Compound	Case	Method	Remark	Mean inverse phonon lifetime at 2 THz from defect-induced force-constant changes alone [ns⁻¹]	Mean inverse phonon lifetime at 3 THz from defect-induced force-constant changes alone [ns⁻¹]	Mean inverse phonon lifetime at 4 THz from defect-induced force-constant changes alone [ns⁻¹]	Mean inverse phonon lifetime at 6 THz from defect-induced force-constant changes alone [ns⁻¹]	Mean inverse phonon lifetime at 8 THz from defect-induced force-constant changes alone [ns⁻¹]	Mean inverse phonon lifetime at 12 THz from defect-induced force-constant changes alone [ns⁻¹]
sapphire (Al2O3)	point defect In_Al, neutral point defects, number density 1·10²⁰ cm⁻³	PBEsol (partly with r²SCAN force constants) + T-matrix and Boltzmann transport	the same calculation in r2SCAN missed its lab check	0.16	0.93	3.4	36	74	90